Computed values

Q: What does r²SCAN+rVV10 give for polar orthorhombic (Pca21) ZrO2 with Lu on 18.8% of the cation sites and compensating vacancies on 4.69% of the O sites (stress-free, one quasi-random Zr26Lu6O61 cell) (remark: the polar phase is strongly distorted)?
A: The average AIM (Bader) charge of Lu is 2.22 e, the average AIM (Bader) charge of Zr is 2.68 e and the average AIM (Bader) charge of O is -1.36 e.

Task: estimate the r²SCAN+rVV10 result for polar o-HfO2 with 6.25% of the cations replaced by Lu and 1.56% of the O sites left vacant as compensation (fully relaxed, single Hf30Lu2O63 SQS).
Answer: average AIM (Bader) charge of Lu 2.21 e, average AIM (Bader) charge of Hf 2.73 e and average AIM (Bader) charge of O -1.37 e

Q: What does r²SCAN+rVV10 give for Lu,Ta-codoped polar orthorhombic ZrO2 (Pca2₁) with 12.5% Lu and 12.5% Ta on the cation sites (fully relaxed, single Zr24Lu4Ta4O64 SQS)?
A: The average AIM (Bader) charge of Lu is 2.22 e, the average AIM (Bader) charge of Zr is 2.69 e, the average AIM (Bader) charge of Ta is 3.03 e and the average AIM (Bader) charge of O is -1.34 e.

Task: estimate the r²SCAN+rVV10 result for polar orthorhombic (Pca21) ZrO2 with Lu on 6.25% of the cation sites and compensating vacancies on 1.56% of the O sites ((111) film at -2% biaxial strain, one quasi-random Zr30Lu2O63 cell).
Answer: average AIM (Bader) charge of Lu 2.20 e, average AIM (Bader) charge of Zr 2.68 e and average AIM (Bader) charge of O -1.35 e

Task: estimate the r²SCAN+rVV10 result for P21/c ZrO2 with 6.25% of the cations replaced by Lu and 6.25% by Ta (fully relaxed, single Zr28Lu2Ta2O64 SQS).
Answer: average AIM (Bader) charge of Lu 2.21 e, average AIM (Bader) charge of Zr 2.68 e, average AIM (Bader) charge of Ta 3.04 e and average AIM (Bader) charge of O -1.34 e

Q: What does r²SCAN+rVV10 give for O-deficient, Lu-doped monoclinic HfO2 (P21/c), 12.5% of cation sites holding Lu and 3.12% of O sites empty for charge neutrality (fully relaxed, single Hf28Lu4O62 SQS)?
A: The average AIM (Bader) charge of Lu is 2.21 e, the average AIM (Bader) charge of Hf is 2.71 e and the average AIM (Bader) charge of O is -1.37 e.

Task: estimate the r²SCAN+rVV10 result for the tetragonal polymorph of HfO2 (P42/nmc) with 3.12% of its cation sites taken by Lu and 3.12% by Ta (fully relaxed, single Hf30LuTaO64 SQS).
Answer: average AIM (Bader) charge of Lu 2.23 e, average AIM (Bader) charge of Hf 2.74 e, average AIM (Bader) charge of Ta 3.02 e and average AIM (Bader) charge of O -1.37 e

Task: estimate the r²SCAN+rVV10 result for P21/c Hf0.5Zr0.5O2 with 3.12% of the cations replaced by Lu and 3.12% by Ta (fully relaxed, single Hf15Zr15LuTaO64 SQS).
Answer: average AIM (Bader) charge of Lu 2.21 e, average AIM (Bader) charge of Hf 2.72 e, average AIM (Bader) charge of Zr 2.68 e, average AIM (Bader) charge of Ta 3.04 e and average AIM (Bader) charge of O -1.35 e

Task: estimate the r²SCAN+rVV10 result for monoclinic (P21/c) HfO2 with Lu on 6.25% of the cation sites and Ta on 6.25% of the cation sites (stress-free, one quasi-random Hf28Lu2Ta2O64 cell).
Answer: average AIM (Bader) charge of Lu 2.21 e, average AIM (Bader) charge of Hf 2.72 e, average AIM (Bader) charge of Ta 3.04 e and average AIM (Bader) charge of O -1.36 e

Task: estimate the r²SCAN+rVV10 result for tetragonal (P42/nmc) ZrO2 with Lu on 12.5% of the cation sites and compensating vacancies on 3.12% of the O sites (stress-free, one quasi-random Zr28Lu4O62 cell).
Answer: average AIM (Bader) charge of Lu 2.24 e, average AIM (Bader) charge of Zr 2.69 e and average AIM (Bader) charge of O -1.36 e

Q: What does r²SCAN+rVV10 give for the tetragonal polymorph of ZrO2 (P42/nmc) with 6.25% of its cation sites taken by Lu and 6.25% by Nb (fully relaxed, single Zr28Lu2Nb2O64 SQS)?
A: The average AIM (Bader) charge of Lu is 2.24 e, the average AIM (Bader) charge of Zr is 2.70 e, the average AIM (Bader) charge of Nb is 2.84 e and the average AIM (Bader) charge of O is -1.34 e.